Relaxed structures from a DFT study of Ag on In's site in In3AlAs4 (P-43m)

They can include metastable forms and reference structures, such as a clean host or a free molecule. Learned potentials proposed many of the starting structures, and made any amorphous part.

A periodic cell (AgAl6As24In17, charge -2), relaxed in r2SCAN+rVV10:
48
Lattice="-5.9727 -5.9727 5.9727 -5.9727 5.9727 5.9727 -5.9727 0 -11.9455" pbc="T T T"
In -8.909 0.011 -8.892
As -10.513 -1.43 -7.385
As -7.313 1.454 -7.445
Al -6.037 -0.01 -5.97
In -8.906 2.915 -6.013
In -9.01 -3.058 -5.934
As -4.546 1.417 -4.553
As -10.601 -4.52 -4.5
As -13.299 -1.455 -4.521
As -7.443 -1.451 -4.523
As -10.51 1.431 -4.544
As -13.367 4.548 -4.548
Ag -11.94 -2.966 -2.986
In -6.005 -2.98 -2.963
In -14.875 -0.031 -3.039
In -2.986 0.008 -2.988
In -11.942 2.98 -2.985
In -9.008 -0.03 -2.936
As -10.586 -1.451 -1.452
As -16.443 -1.447 -1.449
As -4.547 -1.424 -1.42
As -13.375 1.431 -1.428
As -7.389 1.433 -1.436
As -10.521 4.551 -1.422
In -9.009 -2.935 -0.033
Al -17.854 -0.011 -0.001
Al -11.909 -0.001 -0.01
Al -5.963 0.019 0.02
In -8.962 2.985 -0.013
As -13.374 -1.432 1.413
As -7.4 -1.431 1.434
As -4.494 1.424 1.432
As -7.397 4.547 1.42
As -10.522 1.457 1.453
In -14.977 0.01 2.919
In -11.943 -2.978 2.966
In -5.97 -2.98 3.007
In -8.956 0.012 2.988
In -5.935 2.995 2.963
As -10.514 -1.429 4.542
As -13.42 1.424 4.542
As -7.389 1.459 4.521
As -7.397 -4.558 4.552
In -8.906 -2.937 6.003
Al -11.954 0.019 5.956
Al -6.005 -0.002 5.985
In -8.954 2.986 5.982
As -10.523 1.433 7.409

A periodic cell (AgAl6As24In17), relaxed in r2SCAN+rVV10:
48
Lattice="-5.9727 -5.9727 5.9727 -5.9727 5.9727 5.9727 -5.9727 0 -11.9455" pbc="T T T"
In -8.852 0.026 -8.958
As -7.246 1.417 -7.386
In -9.072 -3.006 -5.953
In -8.866 2.966 -5.991
Al -5.997 -0.062 -5.898
As -13.204 -1.397 -4.575
As -10.489 1.458 -4.562
As -10.693 -4.544 -4.547
As -7.484 -1.468 -4.509
As -4.577 1.421 -4.51
Ag -11.98 -2.979 -2.988
In -14.851 -0.036 -3.021
In -9.061 -0.043 -2.957
In -2.993 0 -2.988
In -11.953 2.981 -2.985
In -6.001 2.991 -2.95
In -6.021 -2.993 -2.946
As -16.421 -1.465 -1.463
As -10.718 -1.408 -1.409
As -4.56 -1.426 -1.43
As -7.438 1.394 -1.422
As -13.421 1.461 -1.408
As -10.539 4.521 -1.392
In -9.074 -2.968 -0.028
Al -5.969 0.002 0.009
In -8.96 2.97 0.01
Al -12.011 0.064 0.064
As -7.436 -1.435 1.401
As -4.488 1.428 1.417
As -7.402 4.541 1.426
As -13.41 -1.395 1.486
As -10.534 1.454 1.465
In -5.96 -2.981 2.948
In -5.934 2.985 2.942
In -15.057 0.031 2.98
In -8.967 -0.002 2.985
As -7.379 -4.554 4.51
As -4.53 -1.395 4.49
As -7.4 1.458 4.5
As -10.505 -1.431 4.568
As -13.447 1.432 4.552
Al -5.93 0.07 5.905
Al -5.956 5.913 5.904
In -8.866 -2.972 5.989
Al -11.971 0.003 5.964
In -8.977 2.971 5.957
As -10.502 1.399 7.39
As -7.393 4.518 7.364

A periodic cell (AgAl6As24In17, atomic moments summing to 1.2 μB), relaxed in r2SCAN+rVV10:
48
Lattice="-5.9727 -5.9727 5.9727 -5.9727 5.9727 5.9727 -5.9727 0 -11.9455" pbc="T T T"
In -8.875 0.055 -8.971
As -10.468 -1.4 -7.436
As -7.335 1.501 -7.389
As -10.49 4.519 -7.411
In -8.974 -3.013 -5.995
Al -11.908 -0.008 -5.986
In -8.945 2.974 -5.95
Al -5.971 0.013 -5.949
As -10.607 -4.489 -4.581
As -13.29 -1.492 -4.555
As -7.434 -1.435 -4.55
As -10.514 1.422 -4.526
As -4.547 1.436 -4.517
Ag -11.884 -2.996 -2.98
In -5.989 -2.974 -2.971
In -14.87 -0.062 -2.998
In -9.02 -0.066 -2.961
In -2.983 -0.007 -2.992
In -11.946 2.994 -2.984
In -6.002 2.987 -2.974
As -10.626 -1.463 -1.387
As -4.539 -1.43 -1.422
As -13.367 1.423 -1.436
As -7.429 1.397 -1.432
As -10.528 4.558 -1.42
In -8.986 -2.969 0.009
Al -11.965 0.017 0.042
Al -5.968 -0.001 0.004
In -8.961 2.984 -0.01
As -7.399 -1.424 1.434
As -10.519 1.449 1.447
As -4.522 1.429 1.419
As -7.399 4.532 1.425
As -13.409 -1.401 1.468
In -5.94 -2.98 2.968
In -8.962 0.003 2.992
In -15.012 0.063 2.969
In -5.958 2.974 2.973
As -7.386 -4.542 4.509
As -10.52 -1.432 4.549
As -13.404 1.441 4.546
As -7.393 1.423 4.55
In -8.93 -2.992 5.957
Al -11.956 0.006 5.969
In -8.957 2.98 5.981
As -10.485 1.395 7.408
As -7.38 4.55 7.381
Al -11.927 -0.004 11.899

A periodic cell (AgAl6As24In17, charge +2), relaxed in r2SCAN+rVV10:
48
Lattice="-5.9727 -5.9727 5.9727 -5.9727 5.9727 5.9727 -5.9727 0 -11.9455" pbc="T T T"
As -7.288 1.361 -7.485
Al -5.935 -0.053 -5.951
Al -11.888 0.078 -5.989
In -8.836 2.991 -6.042
In -9.081 -2.968 -5.907
As -10.457 1.489 -4.568
As -10.65 -4.604 -4.466
As -13.244 -1.367 -4.473
As -7.454 -1.421 -4.531
As -4.559 1.447 -4.541
Ag -11.921 -2.972 -2.977
In -6 -2.972 -2.979
In -14.926 0.045 -2.983
In -8.965 0.048 -2.978
In -2.984 0.02 -2.988
In -11.949 2.986 -2.98
As -10.671 -1.344 -1.477
As -16.44 -1.437 -1.438
As -4.556 -1.398 -1.448
As -7.397 1.441 -1.405
As -13.444 1.497 -1.389
As -10.498 4.494 -1.392
In -9.042 -2.983 -0.076
Al -5.967 0.012 -0.003
Al -12.008 0.096 0.037
In -8.926 2.974 0.053
As -13.349 -1.417 1.448
As -7.443 -1.417 1.377
As -4.523 1.426 1.435
As -10.516 1.45 1.464
As -7.384 4.569 1.453
In -5.992 -2.978 2.94
In -2.955 -0.045 2.942
In -11.927 -2.976 3.023
In -14.966 -0.04 3.01
In -8.964 -0.018 2.989
In -5.946 2.99 2.978
As -7.377 -4.531 4.543
As -4.575 -1.411 4.527
As -13.398 1.43 4.532
As -7.398 1.434 4.52
As -10.479 -1.427 4.599
In -8.994 2.966 5.915
Al -5.995 5.908 5.949
In -8.87 -2.99 6.043
Al -11.957 0.011 5.976
As -10.521 1.436 7.378
As -7.421 4.485 7.358

A periodic cell (AgAl6As24In17, charge +2, atomic moments summing to 1.1 μB), relaxed in r2SCAN+rVV10:
48
Lattice="-5.9727 -5.9727 5.9727 -5.9727 5.9727 5.9727 -5.9727 0 -11.9455" pbc="T T T"
In -8.87 0.036 -8.993
As -7.292 1.451 -7.392
In -9.006 -2.983 -5.986
Al -11.875 0.041 -6.017
In -8.905 2.992 -5.964
Al -5.948 -0.03 -5.92
As -10.63 -4.517 -4.55
As -13.231 -1.443 -4.557
As -7.441 -1.446 -4.538
As -10.485 1.442 -4.541
As -4.563 1.442 -4.508
Ag -11.937 -2.986 -2.983
In -5.985 -2.989 -2.968
In -14.882 -0.041 -2.999
In -9.001 -0.039 -2.973
In -2.985 -0.004 -2.988
In -11.941 2.987 -2.988
In -5.994 2.991 -2.946
As -16.449 -1.444 -1.431
As -10.658 -1.438 -1.41
As -4.546 -1.423 -1.432
As -13.398 1.445 -1.432
As -7.427 1.398 -1.419
As -10.525 4.528 -1.4
In -9.004 -3.002 -0.003
Al -12.012 0.048 0.049
Al -5.962 0 0
In -8.945 2.973 0.015
As -7.413 -1.424 1.407
As -10.518 1.435 1.441
As -4.519 1.432 1.423
As -7.396 4.544 1.437
As -13.403 -1.393 1.483
In -5.94 -2.987 2.942
In -15.017 0.037 3.02
In -8.956 -0.008 2.985
In -5.954 2.982 2.969
As -7.378 -4.53 4.507
As -4.513 -1.397 4.493
As -7.39 1.43 4.534
As -10.502 -1.42 4.566
As -13.394 1.433 4.551
Al -5.997 5.941 5.922
In -8.911 -3.002 5.97
Al -11.957 -0.003 5.977
In -8.969 2.97 5.951
As -10.485 1.394 7.388
As -7.391 4.525 7.374

A periodic cell (AgAl6As24In17, charge +4), relaxed in r2SCAN+rVV10:
48
Lattice="-5.9727 -5.9727 5.9727 -5.9727 5.9727 5.9727 -5.9727 0 -11.9455" pbc="T T T"
In -8.88 0.065 -9.025
As -7.311 1.476 -7.37
As -10.507 4.536 -7.389
In -8.989 -2.982 -6.027
Al -11.878 0.035 -6.035
Al -5.927 -0.032 -5.918
In -8.959 2.992 -5.942
As -10.63 -4.476 -4.558
As -13.249 -1.488 -4.6
As -7.426 -1.463 -4.562
As -10.507 1.408 -4.522
As -4.568 1.452 -4.502
Ag -11.997 -2.993 -2.995
In -8.997 -0.088 -2.99
In -2.987 -0.028 -2.99
In -11.949 2.971 -2.988
In -6.029 2.973 -2.952
As -13.403 1.408 -1.461
As -10.667 -1.509 -1.407
As -4.551 -1.436 -1.442
As -7.445 1.36 -1.428
As -10.536 4.53 -1.414
In -8.969 -3.025 0.023
Al -12.043 0.004 0.037
Al -5.962 -0.013 -0.015
Al -0.063 -0.012 -0.048
In -8.945 2.953 -0.002
As -7.411 -1.415 1.401
As -10.532 1.408 1.398
As -4.547 1.437 1.41
As -7.414 4.541 1.42
As -13.441 -1.398 1.492
In -5.928 -2.99 2.924
In -8.963 -0.016 2.978
In -15.033 0.064 3.034
In -11.946 2.959 2.985
In -5.98 2.983 2.966
As -7.388 -4.511 4.492
As -10.538 -1.413 4.539
As -4.507 -1.392 4.48
As -13.388 1.432 4.542
As -7.404 1.427 4.538
In -8.971 -3.012 5.924
Al -11.978 -0.013 5.963
In -8.977 2.968 5.951
As -10.496 1.371 7.367
As -7.398 4.526 7.383
In -8.942 -0.072 8.931

A periodic cell (AgAl6As24In17, charge -1, atomic moments summing to 0.6 μB), relaxed in r2SCAN+rVV10:
48
Lattice="-5.9727 -5.9727 5.9727 -5.9727 5.9727 5.9727 -5.9727 0 -11.9455" pbc="T T T"
In -8.865 0.015 -8.931
As -7.267 1.429 -7.413
In -9.032 -3.034 -5.951
In -8.869 2.939 -6.004
Al -6.005 -0.043 -5.935
As -13.237 -1.422 -4.553
As -10.487 1.444 -4.56
As -10.634 -4.541 -4.535
As -7.456 -1.465 -4.519
As -4.551 1.414 -4.533
Ag -11.946 -2.981 -2.993
In -6.004 -2.99 -2.96
In -14.85 -0.035 -3.031
In -9.024 -0.038 -2.954
In -2.978 -0.002 -2.99
In -11.935 2.976 -2.989
In -5.972 2.989 -2.979
As -16.416 -1.463 -1.461
As -10.642 -1.427 -1.433
As -4.544 -1.43 -1.429
As -13.385 1.444 -1.42
As -7.403 1.408 -1.433
As -10.519 4.531 -1.41
In -9.033 -2.959 -0.037
Al -17.865 -0.043 -0.041
Al -11.949 0.031 0.028
Al -5.955 0.006 0.011
In -8.949 2.974 -0.004
As -13.377 -1.416 1.449
As -7.41 -1.439 1.411
As -4.48 1.421 1.423
As -7.389 4.539 1.42
As -10.515 1.453 1.459
In -15.007 0.016 2.947
In -5.923 2.986 2.949
In -5.956 -2.984 2.972
In -8.95 -0.001 2.984
As -7.375 -4.56 4.528
As -4.524 -1.414 4.517
As -13.422 1.422 4.543
As -7.385 1.456 4.505
As -10.495 -1.435 4.557
Al -5.954 0.035 5.937
In -8.87 -2.961 5.999
Al -11.951 0.007 5.958
In -8.955 2.976 5.965
As -10.5 1.412 7.396
As -7.38 4.527 7.376

A periodic cell (AgAl6As24In17, charge +1, atomic moments summing to 1.7 μB), relaxed in r2SCAN+rVV10:
48
Lattice="-5.9727 -5.9727 5.9727 -5.9727 5.9727 5.9727 -5.9727 0 -11.9455" pbc="T T T"
In -8.926 0.021 -8.989
As -7.366 1.453 -7.416
In -8.988 -2.986 -5.98
Al -11.917 0.005 -5.983
Al -5.965 0.001 -5.958
In -8.949 2.989 -5.972
As -7.429 -1.43 -4.551
As -10.579 -4.511 -4.526
As -13.316 -1.466 -4.538
As -10.512 1.431 -4.539
As -4.562 1.442 -4.522
Ag -11.956 -2.988 -2.981
In -5.989 -2.986 -2.987
In -14.916 -0.028 -2.993
In -8.989 -0.026 -2.982
In -2.996 -0.005 -2.989
In -11.953 2.991 -2.989
In -5.998 2.991 -2.965
As -10.594 -1.458 -1.434
As -16.485 -1.424 -1.42
As -4.554 -1.428 -1.433
As -13.395 1.435 -1.437
As -7.43 1.413 -1.428
As -10.53 4.535 -1.413
In -8.988 -3.002 -0.006
Al -11.992 0.011 0.01
Al -5.98 0.001 -0.006
Al -0.034 0.004 -0.014
In -8.963 2.978 0.009
As -7.42 -1.427 1.413
As -10.527 1.423 1.428
As -4.551 1.43 1.425
As -7.408 4.542 1.435
As -13.407 -1.408 1.455
In -5.964 -2.986 2.957
In -14.986 0.024 3.014
In -8.967 -0.005 2.983
In -5.974 2.987 2.987
As -7.404 -4.529 4.518
As -4.533 -1.412 4.517
As -13.384 1.43 4.547
As -7.403 1.419 4.544
As -10.519 -1.425 4.555
In -8.952 -2.999 5.972
Al -11.958 -0.001 5.978
In -8.972 2.975 5.957
As -10.504 1.41 7.396
As -7.409 4.532 7.384

A periodic cell (AgAl6As24In17, charge +3, atomic moments summing to 0.6 μB), relaxed in r2SCAN+rVV10 with forces of up to 0.10 eV/Å left:
48
Lattice="-5.9727 -5.9727 5.9727 -5.9727 5.9727 5.9727 -5.9727 0 -11.9455" pbc="T T T"
As -7.304 1.417 -7.442
In -9.039 -2.968 -5.954
Al -11.881 0.055 -6.001
In -8.878 3.003 -5.994
Al -5.926 -0.032 -5.943
As -10.477 1.463 -4.551
As -10.643 -4.548 -4.496
As -13.247 -1.42 -4.508
As -7.442 -1.426 -4.546
As -4.559 1.458 -4.529
Ag -11.932 -2.976 -2.97
In -5.987 -2.974 -2.979
In -14.915 0.005 -2.986
In -8.968 0.009 -2.982
In -2.986 0.011 -2.99
In -11.946 2.988 -2.983
In -5.975 2.994 -2.947
As -16.453 -1.432 -1.423
As -10.668 -1.396 -1.444
As -4.549 -1.405 -1.442
As -7.413 1.42 -1.409
As -13.422 1.472 -1.414
As -10.51 4.515 -1.402
In -9.006 -2.991 -0.038
Al -5.965 0.006 -0.005
Al -12.014 0.08 0.044
In -8.928 2.98 0.039
As -7.427 -1.411 1.392
As -10.514 1.447 1.446
As -4.537 1.431 1.432
As -13.375 -1.4 1.466
As -7.388 4.564 1.45
In -5.971 -2.985 2.93
In -2.938 -0.003 2.934
In -14.98 0.007 3.027
In -8.965 -0.013 2.987
In -5.957 2.989 2.982
As -7.382 -4.519 4.528
As -4.55 -1.407 4.511
As -13.383 1.438 4.541
As -7.396 1.428 4.535
As -10.497 -1.421 4.583
In -8.984 2.971 5.928
Al -6.011 5.936 5.938
In -8.91 -2.999 6.004
Al -11.956 0.005 5.979
As -10.502 1.413 7.381
As -7.408 4.508 7.37

A periodic cell (AgAl12As48In35), relaxed in r2SCAN+rVV10:
96
Lattice="5.9727 11.9455 5.9727 5.9727 5.9727 -11.9455 -5.9727 11.9455 -5.9727" pbc="T T T"
As 1.271 19.328 -16.495
In 2.905 17.957 -14.966
As 1.43 16.472 -13.375
As 4.475 19.359 -13.381
As 4.488 25.28 -13.386
Al 5.936 11.982 -11.972
Al 5.916 17.934 -11.952
In 2.896 20.944 -11.973
Al 5.941 23.878 -11.951
In 3.059 9.009 -11.923
Al 0.011 11.934 -11.944
In 2.983 14.921 -11.945
Al 0.026 17.871 -11.9
As 4.658 10.508 -10.501
As 1.44 13.351 -10.502
As 7.371 13.393 -10.529
As -1.44 16.467 -10.49
As 4.515 16.497 -10.506
As 1.428 19.341 -10.494
As 7.361 19.363 -10.536
As 4.509 22.456 -10.526
In 3.072 6.026 -8.951
Ag 5.957 8.944 -8.962
In 0.023 8.961 -8.959
In 3.06 11.926 -8.977
In 5.956 14.942 -8.951
In 8.927 17.943 -8.978
In 5.956 20.922 -8.955
In 2.98 23.898 -8.959
In 5.966 26.871 -8.964
In 8.842 11.906 -8.941
In -0.007 14.906 -8.932
In 2.982 17.93 -8.924
As 4.688 7.392 -7.387
As 1.462 10.523 -7.415
As 7.243 10.498 -7.396
As -1.474 13.366 -7.372
As 4.537 13.392 -7.378
As 1.405 16.493 -7.388
As 7.399 16.501 -7.405
As 4.557 19.353 -7.377
As 1.421 22.463 -7.404
As 7.417 22.461 -7.404
As 4.55 25.311 -7.397
Al 0.012 5.986 -5.975
In 3.065 8.967 -6.019
Al 0.003 11.943 -5.981
In 8.943 14.923 -5.977
In 2.977 14.951 -5.959
Al -0.05 17.898 -5.961
Al 6.002 17.933 -5.951
In 2.972 20.901 -5.966
In 2.99 26.873 -5.98
Al 5.972 11.981 -5.933
In -3.082 14.921 -5.936
As 1.458 7.428 -4.575
As -1.46 10.545 -4.564
As 10.507 16.476 -4.56
As 1.397 19.335 -4.557
As 4.531 10.544 -4.523
As 1.405 13.393 -4.544
As 7.388 13.411 -4.51
As -1.503 16.482 -4.529
As 4.543 16.517 -4.534
As 7.45 19.373 -4.541
As 4.546 22.457 -4.544
In 2.978 5.98 -2.989
In -0.002 9.003 -3.025
In 5.955 8.958 -2.983
In 2.966 11.976 -2.976
In -0.051 14.93 -2.982
In 5.978 14.976 -2.96
In 2.969 17.93 -2.982
In -0.054 20.869 -3.005
In 2.977 23.885 -2.999
As -1.428 7.438 -1.477
As 1.412 22.423 -1.475
As 1.401 4.561 -1.436
As 4.52 7.407 -1.419
As 1.4 10.549 -1.43
As 4.545 13.392 -1.419
As 1.404 16.492 -1.442
As 7.441 16.533 -1.429
As 4.553 19.351 -1.436
In 2.961 8.979 -0.004
Al 5.967 11.943 -0.001
In 2.968 14.943 -0.004
In 2.979 20.899 -0.013
As 4.518 10.53 1.424
As 7.393 13.377 1.418
As 4.54 16.503 1.419
As 1.407 19.345 1.405
In 5.961 14.933 2.98
In 2.974 17.933 2.975
As 4.528 13.369 4.528
Al 5.954 11.9 5.92

A periodic cell (AgAl12As48In35, charge +1, atomic moments summing to 1.8 μB), relaxed in r2SCAN+rVV10:
96
Lattice="5.9727 11.9455 5.9727 5.9727 5.9727 -11.9455 -5.9727 11.9455 -5.9727" pbc="T T T"
As 1.352 19.386 -16.493
In -0.002 14.934 -14.931
In 2.938 17.962 -14.938
As 1.429 16.49 -13.372
As 4.522 19.35 -13.369
As 4.529 25.305 -13.369
In 2.953 20.917 -11.96
In 3.015 8.968 -11.929
In 2.992 14.929 -11.946
Al -0.004 17.908 -11.935
Al 5.959 17.919 -11.946
Al 5.969 23.88 -11.947
As 4.627 10.481 -10.497
As 1.448 13.35 -10.51
As 7.4 13.372 -10.515
As -1.435 16.474 -10.506
As 4.537 16.493 -10.509
As 1.422 19.346 -10.517
As 7.389 19.349 -10.523
As 4.53 22.465 -10.518
As 7.391 25.316 -10.517
In 0.003 8.961 -8.96
In 3.026 11.912 -8.957
In 5.972 14.931 -8.959
In 2.985 17.927 -8.955
In 8.948 17.924 -8.965
In 5.968 20.907 -8.958
In 2.978 23.889 -8.958
In 3.017 6.005 -8.947
Ag 5.97 8.95 -8.947
In 8.921 11.918 -8.946
In 0.005 14.92 -8.948
As 4.604 7.425 -7.404
As 1.434 10.514 -7.4
As 7.329 10.491 -7.42
As -1.441 13.363 -7.392
As 4.55 13.373 -7.394
As 1.427 16.496 -7.399
As 7.4 16.494 -7.403
As 4.548 19.346 -7.394
As 1.426 22.459 -7.403
As 7.409 22.462 -7.396
As 4.55 25.312 -7.404
In 3.007 8.952 -5.988
Al 0 11.944 -5.966
Al 5.957 11.938 -5.96
In -3.008 14.929 -5.96
In 2.98 14.93 -5.976
In 8.947 14.928 -5.974
Al -0.011 17.913 -5.966
Al 5.975 17.917 -5.966
Al 11.928 17.91 -5.981
In 2.983 20.904 -5.975
Al 5.973 23.881 -5.967
In 2.988 26.871 -5.976
As 1.421 7.407 -4.551
As -1.457 10.533 -4.542
As 4.529 10.516 -4.532
As 1.422 13.379 -4.54
As 7.394 13.374 -4.543
As -1.447 16.49 -4.537
As 4.537 16.491 -4.541
As 10.506 16.486 -4.542
As 1.425 19.346 -4.549
As 7.413 19.35 -4.544
As 4.536 22.459 -4.54
In -2.987 5.974 -2.987
In 2.991 5.983 -2.992
In -0.006 8.979 -2.99
In 5.971 8.96 -2.986
In 2.978 11.951 -2.981
In -0.015 14.932 -2.983
In 5.968 14.938 -2.981
In 2.981 17.926 -2.982
In -0.016 20.892 -2.99
In 2.977 23.893 -2.991
As 1.436 4.539 -1.444
As -1.422 7.395 -1.427
As 4.544 7.401 -1.426
As 1.425 10.519 -1.419
As 4.545 13.372 -1.422
As 1.426 16.487 -1.436
As 7.414 16.5 -1.432
As 4.545 19.352 -1.427
As 1.42 22.455 -1.437
Al 0.024 5.968 -0.01
In 2.989 8.956 0.001
Al 5.973 11.938 0
In 2.98 14.931 -0.003
Al 5.969 17.917 -0.001
In 2.978 20.905 0.002
As 4.537 10.521 1.431
As 7.393 13.377 1.422
As 4.537 16.49 1.424
In 5.967 14.932 2.98
As 4.54 13.374 4.54

A periodic cell (AgAl12As48In35, charge -2), relaxed in r2SCAN+rVV10:
96
Lattice="5.9727 11.9455 5.9727 5.9727 5.9727 -11.9455 -5.9727 11.9455 -5.9727" pbc="T T T"
As 1.351 19.376 -16.463
In 2.979 11.95 -14.92
In 0.002 14.957 -14.932
As 1.43 16.511 -13.372
As 4.503 19.346 -13.378
Al 0.003 11.951 -11.95
In 2.97 14.934 -11.959
Al -0.049 17.922 -11.956
Al 5.947 17.924 -11.959
In 2.934 20.96 -11.987
In 3.038 9.015 -11.905
Al 5.925 11.931 -11.936
Al 5.973 23.899 -11.942
As 4.622 10.486 -10.487
As 1.427 13.372 -10.516
As -1.431 16.476 -10.497
As 4.539 16.484 -10.518
As 1.426 19.343 -10.535
As 7.389 19.338 -10.519
As 4.547 22.459 -10.524
In 0.038 8.956 -8.957
Ag 5.973 8.959 -8.96
In -2.97 11.944 -8.955
In 3.035 11.908 -9.022
In -0.001 14.916 -8.957
In 5.969 14.913 -8.961
In 2.976 17.924 -8.969
In 5.971 20.912 -8.959
In 2.993 23.897 -8.967
In 3.038 6.01 -8.899
In 8.909 11.908 -8.903
In 8.963 17.926 -8.95
As 4.625 7.429 -7.43
As 1.475 10.511 -7.405
As 7.322 10.488 -7.431
As -1.413 13.368 -7.394
As 4.543 13.356 -7.4
As 1.425 16.487 -7.401
As 7.4 16.483 -7.402
As 4.549 19.338 -7.401
As 10.516 19.34 -7.383
As 1.426 22.459 -7.409
As 7.397 22.456 -7.397
As 4.545 25.328 -7.404
In 2.982 2.992 -5.967
Al 0 5.968 -5.957
In 3.035 8.892 -6.011
In -2.973 8.966 -5.974
Al 0.023 11.924 -5.992
Al 6.018 11.934 -5.982
Al -5.921 11.951 -5.965
In 2.993 14.922 -5.984
In 8.975 14.936 -5.962
Al -0.023 17.897 -5.971
Al 5.994 17.925 -5.96
In 2.99 20.903 -5.976
In -3.031 14.865 -5.939
As -1.416 10.527 -4.55
As 4.542 10.517 -4.564
As 1.423 19.332 -4.56
As 1.424 7.405 -4.54
As 1.424 13.375 -4.545
As 7.398 13.394 -4.529
As -1.468 16.487 -4.546
As 4.546 16.491 -4.547
As 10.519 16.51 -4.548
As 7.441 19.344 -4.544
As 4.557 22.455 -4.545
In -3.035 11.981 -3.051
In 0 2.984 -2.961
In 2.968 5.959 -2.983
In -0.007 8.964 -2.998
In 5.967 8.953 -3.008
In 2.987 11.932 -2.999
In -0.035 14.926 -2.993
In 5.974 14.943 -2.969
In 2.986 17.918 -2.985
In 0.004 20.894 -2.996
As 1.436 22.445 -1.45
As 1.429 4.542 -1.406
As -1.429 7.419 -1.439
As 4.538 7.399 -1.433
As 1.42 10.521 -1.428
As 4.536 13.367 -1.427
As 1.417 16.484 -1.434
As 7.397 16.498 -1.421
As -1.426 19.346 -1.437
As 4.554 19.345 -1.431
In 2.971 8.948 0.004
Al 5.974 11.942 0.002
In 2.978 14.929 0.004
As 1.425 7.382 1.426
As 4.539 10.514 1.423
As 7.399 13.371 1.435
As 4.538 16.484 1.439
As 1.431 19.355 1.43

A periodic cell (AgAl12As48In35, charge -1, atomic moments summing to 0.6 μB), relaxed in r2SCAN+rVV10:
96
Lattice="5.9727 11.9455 5.9727 5.9727 5.9727 -11.9455 -5.9727 11.9455 -5.9727" pbc="T T T"
As 1.314 19.349 -16.483
In 2.926 17.953 -14.974
In 0.002 14.945 -14.933
As 1.433 16.492 -13.368
As 4.496 19.356 -13.381
As 4.517 25.302 -13.383
In 2.984 14.931 -11.951
Al 5.941 17.934 -11.956
In 2.919 20.944 -11.979
In 3.054 9.003 -11.912
Al 0.011 11.947 -11.943
Al -0.008 17.895 -11.923
Al 5.963 23.895 -11.948
As 4.66 10.511 -10.51
As 1.444 13.362 -10.508
As 7.392 13.378 -10.523
As -1.422 16.464 -10.489
As 4.537 16.494 -10.514
As 1.429 19.34 -10.511
As 7.384 19.352 -10.525
As 4.531 22.461 -10.527
In 0.033 8.962 -8.955
Ag 5.976 8.959 -8.962
In -2.979 11.944 -8.96
In 3.055 11.912 -8.998
In 5.968 14.931 -8.957
In 8.95 17.93 -8.962
In 5.969 20.915 -8.956
In 2.99 23.898 -8.956
In 3.061 6.015 -8.928
In 8.879 11.907 -8.924
In 0.002 14.905 -8.939
In 2.984 17.924 -8.948
As 4.665 7.409 -7.408
As 1.475 10.517 -7.405
As 7.28 10.508 -7.401
As -1.44 13.369 -7.379
As 4.542 13.379 -7.391
As 1.417 16.492 -7.392
As 7.4 16.494 -7.4
As 4.552 19.348 -7.389
As 1.425 22.462 -7.402
As 7.414 22.461 -7.393
As 4.552 25.324 -7.397
In 2.989 2.991 -5.968
Al 0.012 5.981 -5.967
In 3.06 8.931 -6.014
In -2.979 8.964 -5.98
Al 0.018 11.935 -5.986
In 2.988 14.939 -5.971
In 8.96 14.933 -5.968
Al -0.032 17.902 -5.965
Al 6 17.934 -5.955
In 2.984 20.906 -5.968
Al 5.988 11.97 -5.946
In -3.056 14.894 -5.938
As 1.448 7.418 -4.558
As -1.435 10.539 -4.554
As 10.52 16.492 -4.557
As 1.417 19.332 -4.556
As 4.541 10.529 -4.539
As 1.422 13.383 -4.544
As 7.401 13.403 -4.514
As -1.48 16.484 -4.54
As 4.551 16.504 -4.543
As 7.449 19.358 -4.537
As 4.556 22.458 -4.542
In 0 2.988 -2.978
In -2.989 5.982 -2.989
In 2.982 5.97 -2.99
In 0.005 8.981 -3.014
In 5.966 8.956 -2.993
In 2.98 11.951 -2.986
In -0.033 14.931 -2.991
In 5.979 14.963 -2.964
In 2.983 17.924 -2.983
In -0.021 20.881 -3.001
As -1.427 7.43 -1.459
As 1.427 22.432 -1.462
As 1.428 4.552 -1.429
As 4.534 7.405 -1.427
As 1.414 10.532 -1.426
As 4.543 13.383 -1.426
As 1.416 16.489 -1.435
As 7.425 16.518 -1.424
As 4.555 19.35 -1.432
Al -0.021 5.994 -0.023
In 2.972 8.964 0
Al 5.973 11.948 0
In 2.981 14.94 0.001
Al 0.019 23.868 -0.027
As 4.537 10.522 1.423
As 7.402 13.375 1.429
As 4.548 16.495 1.427
As 1.425 19.353 1.42
As 4.542 13.368 4.541

A periodic cell (AgAl6As24In17, charge +1, net moment 3 μB), relaxed in HSE06:
48
Lattice="-5.9727 -5.9727 5.9727 -5.9727 5.9727 5.9727 -5.9727 0 -11.9455" pbc="T T T"
As -7.39 1.437 -7.404
In -8.981 -2.974 -5.982
Al -11.913 0.011 -5.986
Al -5.955 0 -5.958
In -8.956 2.999 -5.969
As -7.424 -1.428 -4.55
As -10.556 -4.526 -4.538
As -13.336 -1.45 -4.547
As -10.511 1.436 -4.538
As -4.558 1.443 -4.519
Ag -11.957 -2.99 -2.98
In -5.985 -2.987 -2.989
In -14.923 -0.019 -2.984
In -8.982 -0.018 -2.993
In -2.996 -0.007 -2.989
In -11.954 2.992 -2.988
In -5.995 2.99 -2.965
As -16.488 -1.423 -1.421
As -10.572 -1.444 -1.425
As -4.551 -1.433 -1.436
As -13.398 1.439 -1.436
As -7.43 1.416 -1.431
As -10.527 4.531 -1.416
In -8.981 -3.01 -0.002
Al -11.996 0.015 0.013
Al -5.983 -0.002 -0.009
Al -0.042 0.003 -0.014
In -8.963 2.977 0.007
As -7.422 -1.429 1.415
As -10.523 1.423 1.429
As -4.556 1.431 1.424
As -7.412 4.537 1.436
As -13.407 -1.411 1.456
In -2.965 0.014 2.946
In -5.967 -2.986 2.958
In -14.974 0.017 3.024
In -8.967 -0.007 2.984
In -5.976 2.987 2.987
As -7.407 -4.529 4.515
As -4.534 -1.415 4.516
As -13.379 1.431 4.546
As -7.408 1.42 4.541
As -10.517 -1.427 4.554
In -8.957 -3.007 5.968
Al -11.957 -0.004 5.982
In -8.973 2.975 5.958
As -10.504 1.413 7.398
As -7.412 4.528 7.387
